- sublimation 1/2 Al2(C4H7O3)2(Me)4(s) → AlC6H13O3(g) (C4H7O3 has SMILES COC(=O)C(C)[O-]), molecular solid in P21/c, primitive cell of 2 formula units, assumed to pack like the corresponding gallium compound: rev-vdW-DF2 (remark: this method missed its lab check on differences between like compounds; this functional's sublimation energies depend on the pseudopotentials) static sublimation energy without vibrational contributions 142.3 kJ/mol, enthalpy of sublimation at 298 K 135.2 kJ/mol
- La-doped wurtzite AlN with La on 25% of cation sites, filling adjacent (0001) planes one after another, Al36La12N48 supercell, cell shape and volume relaxed to zero stress: HSE06 on r²SCAN+rVV10 geometries (remark: this method missed its lab check) calculated energy band gap (counting any defect levels) 2.1 eV
- Al vacancy on Al-terminated D023 Al3Zr(110), bulk-terminated, minimum-surface-energy termination: r²SCAN + transition-state theory with r²SCAN vibrations (remark: this method missed its lab check on pure metals' adatoms) log₁₀(D_∥ / cm² s⁻¹) of the defect at 300 °C, parallel to [-110] -13.2, log10 of the mass-transfer surface diffusivity δ_s·D_s in cm^3/s along [-110] at 100 °C, stoichiometric composition -36.7, log10 of the mass-transfer surface diffusivity δ_s·D_s in cm^3/s along [-110] at 300 °C, stoichiometric composition -27.1, log10 of the mass-transfer surface diffusivity δ_s·D_s in cm^3/s along [-110] at 400 °C, stoichiometric composition -24.5
- ZnO (P63mc) with In on 2.78% of the Zn sites (1.2×10²¹ cm⁻³), periodic array of neutral dopants, at the undoped r2SCAN lattice, no spin-orbit coupling: HSE06 on r²SCAN geometries (remark: this method missed its lab check) E_F − E_V 3.445 eV, blue shift of the absorption edge 1.076 eV, electron conductivity effective mass 0.443 mₑ, unscreened free-carrier plasma energy 1.91 eV
- NiCl2* + SiI3* → NiCl* + SiClI3* step on the (111) surface of NiSi with mixed Ni/Si termination: harmonic transition-state theory on RPBE//rev-vdW-DF2 (remark: further bonds break past the saddle) log10 of the site-normalized forward rate constant in s⁻¹ at unit coverages, 200 °C 6.4, log10 of the site-normalized forward rate constant in s⁻¹ at unit coverages, 300 °C 7.5, log10 of the site-normalized forward rate constant in s⁻¹ at unit coverages, 400 °C 8.4
- tetragonal zirconium silicate (ZrSiO4) [I4_1/amd], Zn on the Zr site: HSE06 (remark: the host's gap may be too narrow) (0/2-) CTL above the VBM 1.20 eV, (0/2-) CTL below the CBM 5.25 eV
- amorphous ternary oxide containing gallium and zinc in a mole ratio of 1 to 2, Ga atom (bonded to 4 O; 2.47 Å from the defect) at interstitial H (charge -1; as a hydroxyl; nearest metals Zn at 2.4 Å, Ga at 2.5 Å, Zn at 2.5 Å, Zn at 2.5 Å and Ga at 3.0 Å): HSE06 on r²SCAN geometries (remark: such values missed their lab check; a learned potential made the glass; metals trap two of the electrons, and in HSE06 such forms are almost never as stable as charge +1; the sign means little, as η is near 1) ⁷¹Ga C_Q -20.1 MHz
- am-InGaZnO4, O atom (bonded to 2 In, 1 Ga and 1 Zn; 2.53 Å from the defect) at an O vacancy (charge 0; the missing O was bonded to 3 In and 1 Zn; nearest metals Zn at 1.6 Å, In at 1.6 Å, In at 2.3 Å, In at 2.5 Å and Ga at 3.6 Å): HSE06 on r²SCAN geometries (remark: such values missed their lab check; a learned potential made the glass) ¹⁷O NMR quadrupolar coupling parameter C_Q 3.01 MHz